Relaxed structures from a DFT study of the reaction CCl4(g) → CCl3* + Cl* (dissociative adsorption; CCl3 goes to the As atom and Cl to the Ga atom) at a threefold atom at the trench's edge and the dimer atom that it bears (bare Ga and bare As) on clean GaAs(001)-β2(2×4)

They can include metastable forms and reference structures, such as a clean host or a free molecule. Learned potentials proposed many of the starting structures, and made any amorphous part.

A slab (As56CCl4Ga44H24), relaxed in r2SCAN+rVV10 with the first 56 atoms held:
129
Lattice="15.9741 0 0 0 15.9741 0 0 0 25" pbc="T T F"
H 0.833 0 6
H 3.16 0 6
H 7.154 0 6
H 8.82 0 6
H 11.147 0 6
H 15.141 0 6
H 3.16 3.994 6
H 4.827 3.994 6
H 7.154 3.994 6
H 11.147 3.994 6
H 12.814 3.994 6
H 15.141 3.994 6
H 0.833 7.987 6
H 3.16 7.987 6
H 7.154 7.987 6
H 8.82 7.987 6
H 11.147 7.987 6
H 15.141 7.987 6
H 3.16 11.981 6
H 4.827 11.981 6
H 7.154 11.981 6
H 11.147 11.981 6
H 12.814 11.981 6
H 15.141 11.981 6
As 1.997 0 6.994
As 5.99 0 6.994
As 9.984 0 6.994
As 13.977 0 6.994
As 1.997 3.994 6.994
As 5.99 3.994 6.994
As 9.984 3.994 6.994
As 13.977 3.994 6.994
As 1.997 7.987 6.994
As 5.99 7.987 6.994
As 9.984 7.987 6.994
As 13.977 7.987 6.994
As 1.997 11.981 6.994
As 5.99 11.981 6.994
As 9.984 11.981 6.994
As 13.977 11.981 6.994
Ga 1.997 1.997 8.406
Ga 5.99 1.997 8.406
Ga 9.984 1.997 8.406
Ga 13.977 1.997 8.406
Ga 1.997 5.99 8.406
Ga 5.99 5.99 8.406
Ga 9.984 5.99 8.406
Ga 13.977 5.99 8.406
Ga 1.997 9.984 8.406
Ga 5.99 9.984 8.406
Ga 9.984 9.984 8.406
Ga 13.977 9.984 8.406
Ga 1.997 13.977 8.406
Ga 5.99 13.977 8.406
Ga 9.984 13.977 8.406
Ga 13.977 13.977 8.406
As 4.013 2.009 9.81
As 11.971 1.966 9.761
As 0.045 2.068 9.762
As 8.005 2.085 9.808
As 8 5.906 9.801
As 4.014 5.982 9.813
As 11.975 9.949 9.758
As 4.014 9.988 9.808
As 0.047 10.061 9.757
As 8.001 10.056 9.798
As 8.006 13.891 9.807
As 4.015 13.959 9.81
As 12.048 6.013 9.915
As 15.956 5.972 9.9
As 15.958 13.927 9.895
As 12.047 13.966 9.898
Ga 8.053 0.001 11.064
Ga 8.056 7.979 11.076
Ga 4.087 15.97 11.148
Ga 12.28 0.057 11.22
Ga 15.833 0.084 11.157
Ga 4.086 7.987 11.169
Ga 15.772 8.108 11.186
Ga 0.082 3.946 11.334
Ga 12.011 3.907 11.272
Ga 4.129 3.996 11.29
Ga 12.277 8.086 11.283
Ga 12.188 11.868 11.276
Ga 4.111 11.97 11.289
Ga 8.055 11.966 11.345
Ga 8.052 4.002 11.361
Ga 15.924 11.901 11.355
As 10.101 7.963 12.409
As 10.136 15.961 12.432
As 1.967 0.002 12.461
As 1.952 8.002 12.455
As 6.095 7.977 12.472
As 6.089 15.966 12.464
As 14.021 3.185 12.57
As 14.072 0.71 12.771
As 2.132 3.996 12.794
As 10.033 4.015 12.808
As 14.064 8.737 12.837
As 14.034 11.273 12.808
As 2.098 11.965 12.762
As 6.071 11.962 12.843
As 10.084 11.95 12.774
As 6.07 4.002 12.855
Ga 2.693 1.839 13.833
Ga 9.49 1.854 13.806
Ga 2.696 6.168 13.823
Ga 2.697 9.831 13.834
Ga 9.47 9.801 13.818
Ga 2.68 14.107 13.808
Ga 9.471 14.091 13.798
Ga 6.086 1.794 14.091
Ga 6.151 6.201 14.134
Ga 9.913 6.196 14.091
Ga 6.109 9.762 14.12
Ga 6.082 14.161 14.089
Cl 11.942 6.262 15.006
Cl 12.979 2.728 15.539
As 4.148 1.239 15.614
As 8.029 1.235 15.594
As 4.156 6.728 15.607
As 8.072 6.701 15.621
As 4.151 9.237 15.62
As 8.048 9.212 15.641
As 4.135 14.705 15.597
As 8.027 14.701 15.597
C 12.297 3.474 16.888
Cl 10.624 3.637 16.989
Cl 13.274 4.424 17.878

A slab (As56CCl4Ga44H24), relaxed in r2SCAN+rVV10 with the first 56 atoms held:
129
Lattice="15.9741 0 0 0 15.9741 0 0 0 25" pbc="T T F"
H 0.833 0 6
H 3.16 0 6
H 7.154 0 6
H 8.82 0 6
H 11.147 0 6
H 15.141 0 6
H 3.16 3.994 6
H 4.827 3.994 6
H 7.154 3.994 6
H 11.147 3.994 6
H 12.814 3.994 6
H 15.141 3.994 6
H 0.833 7.987 6
H 3.16 7.987 6
H 7.154 7.987 6
H 8.82 7.987 6
H 11.147 7.987 6
H 15.141 7.987 6
H 3.16 11.981 6
H 4.827 11.981 6
H 7.154 11.981 6
H 11.147 11.981 6
H 12.814 11.981 6
H 15.141 11.981 6
As 1.997 0 6.994
As 5.99 0 6.994
As 9.984 0 6.994
As 13.977 0 6.994
As 1.997 3.994 6.994
As 5.99 3.994 6.994
As 9.984 3.994 6.994
As 13.977 3.994 6.994
As 1.997 7.987 6.994
As 5.99 7.987 6.994
As 9.984 7.987 6.994
As 13.977 7.987 6.994
As 1.997 11.981 6.994
As 5.99 11.981 6.994
As 9.984 11.981 6.994
As 13.977 11.981 6.994
Ga 1.997 1.997 8.406
Ga 5.99 1.997 8.406
Ga 9.984 1.997 8.406
Ga 13.977 1.997 8.406
Ga 1.997 5.99 8.406
Ga 5.99 5.99 8.406
Ga 9.984 5.99 8.406
Ga 13.977 5.99 8.406
Ga 1.997 9.984 8.406
Ga 5.99 9.984 8.406
Ga 9.984 9.984 8.406
Ga 13.977 9.984 8.406
Ga 1.997 13.977 8.406
Ga 5.99 13.977 8.406
Ga 9.984 13.977 8.406
Ga 13.977 13.977 8.406
As 4.013 2.006 9.807
As 11.973 1.966 9.76
As 0.047 2.076 9.758
As 8.003 2.084 9.808
As 8.001 5.905 9.804
As 4.014 5.979 9.811
As 4.014 10 9.807
As 11.973 9.952 9.759
As 0.047 10.063 9.757
As 8.004 10.052 9.81
As 8.004 13.896 9.809
As 4.015 13.97 9.81
As 12.048 5.992 9.914
As 15.955 5.952 9.898
As 15.957 13.94 9.895
As 12.047 13.981 9.902
Ga 8.058 0.004 11.072
Ga 8.075 7.969 11.081
Ga 4.077 0.002 11.16
Ga 12.333 0.075 11.228
Ga 15.78 0.105 11.159
Ga 4.065 7.99 11.151
Ga 12.316 8.071 11.248
Ga 15.764 8.093 11.158
Ga 12.181 3.879 11.293
Ga 15.896 3.919 11.348
Ga 4.091 3.989 11.283
Ga 12.21 11.881 11.262
Ga 15.913 11.911 11.343
Ga 4.099 11.985 11.288
Ga 8.057 11.973 11.347
Ga 8.068 4.003 11.357
As 1.948 0.011 12.45
As 10.15 -0.001 12.422
As 1.937 8.005 12.443
As 10.139 7.975 12.417
As 6.089 0.003 12.468
As 6.084 8.008 12.455
As 14.077 0.729 12.815
As 14.031 3.267 12.825
As 2.079 3.986 12.756
As 6.059 3.976 12.833
As 10.077 3.979 12.759
As 14.073 8.73 12.826
As 14.037 11.267 12.81
As 2.086 11.981 12.758
As 6.064 11.987 12.842
As 10.093 11.981 12.771
Ga 2.673 1.852 13.819
Ga 9.495 1.852 13.812
Ga 2.634 6.139 13.79
Ga 2.669 9.843 13.814
Ga 9.511 9.837 13.8
Ga 2.67 14.128 13.801
Ga 9.471 14.123 13.802
Ga 10.045 6.118 14.011
Ga 5.962 6.17 14.041
Ga 6.086 1.788 14.116
Ga 6.057 9.796 14.103
Ga 6.08 14.183 14.103
Cl 11.838 6.173 15.254
As 8.03 6.815 15.262
As 4.128 1.235 15.603
As 8.041 1.254 15.613
As 4.089 6.734 15.589
As 4.118 9.242 15.608
As 8.031 9.262 15.594
As 4.124 14.705 15.6
As 8.031 14.717 15.61
Cl 5.443 3.656 17.705
Cl 7.741 5.407 17.976
C 6.216 4.937 18.518
Cl 5.237 6.11 19.259

A slab (As56CCl4Ga44H24), relaxed in r2SCAN+rVV10 with the first 56 atoms held:
129
Lattice="15.9741 0 0 0 15.9741 0 0 0 25" pbc="T T F"
H 0.833 0 6
H 3.16 0 6
H 7.154 0 6
H 8.82 0 6
H 11.147 0 6
H 15.141 0 6
H 3.16 3.994 6
H 4.827 3.994 6
H 7.154 3.994 6
H 11.147 3.994 6
H 12.814 3.994 6
H 15.141 3.994 6
H 0.833 7.987 6
H 3.16 7.987 6
H 7.154 7.987 6
H 8.82 7.987 6
H 11.147 7.987 6
H 15.141 7.987 6
H 3.16 11.981 6
H 4.827 11.981 6
H 7.154 11.981 6
H 11.147 11.981 6
H 12.814 11.981 6
H 15.141 11.981 6
As 1.997 0 6.994
As 5.99 0 6.994
As 9.984 0 6.994
As 13.977 0 6.994
As 1.997 3.994 6.994
As 5.99 3.994 6.994
As 9.984 3.994 6.994
As 13.977 3.994 6.994
As 1.997 7.987 6.994
As 5.99 7.987 6.994
As 9.984 7.987 6.994
As 13.977 7.987 6.994
As 1.997 11.981 6.994
As 5.99 11.981 6.994
As 9.984 11.981 6.994
As 13.977 11.981 6.994
Ga 1.997 1.997 8.406
Ga 5.99 1.997 8.406
Ga 9.984 1.997 8.406
Ga 13.977 1.997 8.406
Ga 1.997 5.99 8.406
Ga 5.99 5.99 8.406
Ga 9.984 5.99 8.406
Ga 13.977 5.99 8.406
Ga 1.997 9.984 8.406
Ga 5.99 9.984 8.406
Ga 9.984 9.984 8.406
Ga 13.977 9.984 8.406
Ga 1.997 13.977 8.406
Ga 5.99 13.977 8.406
Ga 9.984 13.977 8.406
Ga 13.977 13.977 8.406
As 4.014 2.008 9.808
As 11.97 1.964 9.763
As 0.049 2.071 9.755
As 8.006 2.081 9.809
As 8.005 5.91 9.81
As 4.015 5.98 9.81
As 11.97 9.948 9.763
As 4.013 9.996 9.807
As 0.047 10.065 9.757
As 8.005 10.06 9.807
As 8.005 13.896 9.809
As 4.015 13.968 9.81
As 12.046 5.993 9.907
As 15.957 5.953 9.893
As 15.956 13.936 9.895
As 12.045 13.977 9.906
Ga 8.056 0.002 11.076
Ga 8.059 7.984 11.084
Ga 4.079 0.001 11.157
Ga 12.327 0.072 11.232
Ga 15.791 0.099 11.158
Ga 4.074 7.99 11.154
Ga 12.325 8.06 11.239
Ga 15.782 8.092 11.155
Ga 12.191 3.892 11.275
Ga 15.938 3.921 11.336
Ga 4.104 3.993 11.287
Ga 12.198 11.875 11.275
Ga 15.918 11.908 11.35
Ga 4.1 11.981 11.286
Ga 8.059 3.997 11.359
Ga 8.049 11.976 11.35
As 1.952 0.012 12.449
As 10.147 0.005 12.43
As 1.944 8.002 12.444
As 10.145 7.989 12.44
As 6.087 0.001 12.469
As 6.08 7.99 12.467
As 14.082 0.724 12.812
As 14.05 3.256 12.777
As 2.092 3.99 12.761
As 6.062 3.992 12.846
As 10.089 3.989 12.795
As 14.079 8.722 12.811
As 14.035 11.258 12.812
As 2.089 11.979 12.76
As 6.058 11.979 12.843
As 10.081 11.967 12.78
Ga 9.466 1.848 13.828
Ga 2.679 1.851 13.822
Ga 2.651 6.145 13.803
Ga 9.493 6.139 13.848
Ga 2.673 9.839 13.818
Ga 9.459 9.832 13.832
Ga 2.67 14.128 13.802
Ga 9.468 14.118 13.804
Ga 6.077 1.793 14.109
Ga 6.046 6.193 14.097
Ga 6.067 9.782 14.107
Ga 6.075 14.177 14.101
Cl 13.622 5.329 15.233
As 4.13 1.249 15.613
As 8.021 1.245 15.624
As 4.099 6.728 15.601
As 7.975 6.728 15.61
As 4.117 9.236 15.612
As 8.004 9.237 15.626
As 4.123 14.715 15.599
As 8.024 14.709 15.611
Cl 11.299 6.676 16.32
Cl 13.917 7.93 16.536
C 13.065 6.388 16.554
Cl 13.305 5.581 18.105

A slab (As56CCl4Ga44H24), relaxed in r2SCAN+rVV10 with the first 56 atoms held:
129
Lattice="15.9741 0 0 0 15.9741 0 0 0 25" pbc="T T F"
H 0.833 0 6
H 3.16 0 6
H 7.154 0 6
H 8.82 0 6
H 11.147 0 6
H 15.141 0 6
H 3.16 3.994 6
H 4.827 3.994 6
H 7.154 3.994 6
H 11.147 3.994 6
H 12.814 3.994 6
H 15.141 3.994 6
H 0.833 7.987 6
H 3.16 7.987 6
H 7.154 7.987 6
H 8.82 7.987 6
H 11.147 7.987 6
H 15.141 7.987 6
H 3.16 11.981 6
H 4.827 11.981 6
H 7.154 11.981 6
H 11.147 11.981 6
H 12.814 11.981 6
H 15.141 11.981 6
As 1.997 0 6.994
As 5.99 0 6.994
As 9.984 0 6.994
As 13.977 0 6.994
As 1.997 3.994 6.994
As 5.99 3.994 6.994
As 9.984 3.994 6.994
As 13.977 3.994 6.994
As 1.997 7.987 6.994
As 5.99 7.987 6.994
As 9.984 7.987 6.994
As 13.977 7.987 6.994
As 1.997 11.981 6.994
As 5.99 11.981 6.994
As 9.984 11.981 6.994
As 13.977 11.981 6.994
Ga 1.997 1.997 8.406
Ga 5.99 1.997 8.406
Ga 9.984 1.997 8.406
Ga 13.977 1.997 8.406
Ga 1.997 5.99 8.406
Ga 5.99 5.99 8.406
Ga 9.984 5.99 8.406
Ga 13.977 5.99 8.406
Ga 1.997 9.984 8.406
Ga 5.99 9.984 8.406
Ga 9.984 9.984 8.406
Ga 13.977 9.984 8.406
Ga 1.997 13.977 8.406
Ga 5.99 13.977 8.406
Ga 9.984 13.977 8.406
Ga 13.977 13.977 8.406
As 4.014 2.005 9.808
As 11.971 1.965 9.763
As 0.047 2.076 9.757
As 8.004 2.074 9.803
As 8.004 5.907 9.806
As 4.015 5.977 9.81
As 4.015 9.991 9.809
As 11.972 9.954 9.762
As 0.047 10.063 9.759
As 8.005 10.065 9.806
As 8.005 13.902 9.811
As 4.015 13.962 9.81
As 12.047 5.993 9.907
As 15.956 5.955 9.896
As 15.955 13.937 9.897
As 12.045 13.981 9.907
Ga 8.059 0.004 11.086
Ga 8.056 7.986 11.072
Ga 12.319 0.076 11.237
Ga 15.792 0.103 11.156
Ga 4.08 7.984 11.158
Ga 12.333 8.065 11.232
Ga 15.786 8.094 11.164
Ga 4.078 15.97 11.154
Ga 12.198 3.891 11.276
Ga 15.922 3.924 11.344
Ga 4.103 3.99 11.287
Ga 8.051 3.987 11.345
Ga 12.199 11.88 11.274
Ga 15.921 11.908 11.35
Ga 4.103 11.975 11.288
Ga 8.051 11.981 11.351
As 1.95 0.008 12.447
As 10.144 0.015 12.443
As 10.149 7.997 12.422
As 1.952 7.996 12.451
As 6.091 7.98 12.469
As 6.082 15.968 12.469
As 14.08 0.739 12.808
As 14.044 3.276 12.808
As 2.09 3.987 12.759
As 6.062 3.981 12.841
As 10.077 3.979 12.76
As 14.079 8.732 12.818
As 14.036 11.267 12.813
As 2.091 11.972 12.762
As 6.063 11.972 12.847
As 10.082 11.974 12.781
Ga 2.671 1.848 13.821
Ga 2.674 6.136 13.8
Ga 9.485 6.126 13.786
Ga 2.684 9.834 13.822
Ga 9.464 9.835 13.822
Ga 2.667 14.123 13.801
Ga 9.466 14.125 13.812
Ga 9.516 1.857 13.887
Ga 6.064 1.783 14.108
Ga 6.08 6.176 14.097
Ga 6.083 9.771 14.108
Ga 6.071 14.172 14.104
Cl 11.946 1.723 15.481
As 4.114 1.246 15.612
As 7.983 1.249 15.626
As 4.131 6.721 15.596
As 8.04 6.705 15.598
As 4.137 9.229 15.612
As 8.03 9.218 15.625
As 4.115 14.712 15.6
As 8.016 14.713 15.616
Cl 10.551 4.014 16.663
C 11.621 2.643 17.007
Cl 13.168 3.231 17.612
Cl 10.871 1.565 18.176

A slab (As56CCl4Ga44H24), relaxed in r2SCAN+rVV10 with the first 56 atoms held:
129
Lattice="15.9741 0 0 0 15.9741 0 0 0 25" pbc="T T F"
H 0.833 0 6
H 3.16 0 6
H 7.154 0 6
H 8.82 0 6
H 11.147 0 6
H 15.141 0 6
H 3.16 3.994 6
H 4.827 3.994 6
H 7.154 3.994 6
H 11.147 3.994 6
H 12.814 3.994 6
H 15.141 3.994 6
H 0.833 7.987 6
H 3.16 7.987 6
H 7.154 7.987 6
H 8.82 7.987 6
H 11.147 7.987 6
H 15.141 7.987 6
H 3.16 11.981 6
H 4.827 11.981 6
H 7.154 11.981 6
H 11.147 11.981 6
H 12.814 11.981 6
H 15.141 11.981 6
As 1.997 0 6.994
As 5.99 0 6.994
As 9.984 0 6.994
As 13.977 0 6.994
As 1.997 3.994 6.994
As 5.99 3.994 6.994
As 9.984 3.994 6.994
As 13.977 3.994 6.994
As 1.997 7.987 6.994
As 5.99 7.987 6.994
As 9.984 7.987 6.994
As 13.977 7.987 6.994
As 1.997 11.981 6.994
As 5.99 11.981 6.994
As 9.984 11.981 6.994
As 13.977 11.981 6.994
Ga 1.997 1.997 8.406
Ga 5.99 1.997 8.406
Ga 9.984 1.997 8.406
Ga 13.977 1.997 8.406
Ga 1.997 5.99 8.406
Ga 5.99 5.99 8.406
Ga 9.984 5.99 8.406
Ga 13.977 5.99 8.406
Ga 1.997 9.984 8.406
Ga 5.99 9.984 8.406
Ga 9.984 9.984 8.406
Ga 13.977 9.984 8.406
Ga 1.997 13.977 8.406
Ga 5.99 13.977 8.406
Ga 9.984 13.977 8.406
Ga 13.977 13.977 8.406
As 4.015 2.008 9.81
As 11.972 1.962 9.761
As 0.047 2.077 9.76
As 8.004 2.076 9.804
As 8.002 5.908 9.803
As 4.015 5.979 9.811
As 11.972 9.949 9.763
As 4.015 9.992 9.81
As 0.047 10.063 9.76
As 8.003 10.064 9.802
As 8.005 13.896 9.807
As 4.015 13.966 9.811
As 12.047 5.994 9.908
As 15.956 5.954 9.898
As 15.956 13.939 9.898
As 12.047 13.979 9.905
Ga 8.055 0 11.074
Ga 8.054 7.985 11.068
Ga 4.078 0 11.157
Ga 12.33 0.073 11.233
Ga 15.788 0.105 11.161
Ga 4.079 7.986 11.16
Ga 12.326 8.064 11.242
Ga 15.785 8.093 11.164
Ga 12.196 3.888 11.271
Ga 15.923 3.924 11.349
Ga 4.104 3.993 11.29
Ga 8.046 3.991 11.344
Ga 12.202 11.876 11.272
Ga 4.102 11.978 11.287
Ga 8.052 11.977 11.347
Ga 15.922 11.908 11.351
As 10.147 0.004 12.426
As 10.134 7.991 12.409
As 1.951 0.012 12.452
As 6.088 -0.001 12.468
As 1.95 7.997 12.454
As 6.09 7.983 12.468
As 14.078 0.734 12.816
As 14.037 3.271 12.809
As 2.092 3.99 12.765
As 6.066 3.994 12.847
As 10.074 3.981 12.761
As 14.079 8.728 12.82
As 14.037 11.263 12.814
As 2.093 11.976 12.764
As 6.065 11.978 12.844
As 10.085 11.971 12.774
Ga 9.467 1.849 13.818
Ga 2.684 1.851 13.822
Ga 2.683 6.14 13.801
Ga 9.538 6.137 13.838
Ga 2.685 9.837 13.822
Ga 9.46 9.831 13.808
Ga 2.674 14.127 13.803
Ga 9.47 14.119 13.803
Ga 6.082 1.794 14.105
Ga 6.102 6.193 14.111
Ga 6.082 9.778 14.104
Ga 6.079 14.176 14.101
Cl 12.342 5.86 14.972
As 4.136 1.249 15.611
As 8.027 1.247 15.62
As 4.137 6.728 15.598
As 8.046 6.726 15.624
As 4.138 9.235 15.612
As 8.025 9.237 15.619
As 4.127 14.715 15.599
As 8.029 14.71 15.611
Cl 11.664 8.451 16.131
C 12.511 6.917 16.417
Cl 14.223 7.214 16.7
Cl 11.789 6.099 17.8
